DFT results

## montroydite (HgO)
rev-vdW-DF2 results
onset of strong absorption (10 per μm): 2.461 eV
reflectance at 589 nm: 23.84 %
refractive index at 589 nm: 2.882
extinction coefficient at 589 nm: 0.260
refractive index at 193 nm: 2.062
extinction coefficient at 193 nm: 1.205
observed: refractive index = 2.5 (293 K)